Simulation summary

According to TASK, an O vacancy near the interface of orthorhombic Hf0.5Zr0.5O2(100) on amorphous SiO2 (depth 4.5 Å into o-Hf0.5Zr0.5O2 measured from interface 2, 1 Hf + 2 Zr coordination) (remark: one site in one model; the same calculation in HSE06 missed its lab check) has an E_t − E_V (+2/+1, o-Hf0.5Zr0.5O2) of 2.94 eV, an E_t − E_V (+1/0, o-Hf0.5Zr0.5O2) of 3.66 eV and an E_t − E_V (0/-2, o-Hf0.5Zr0.5O2) of 4.71 eV.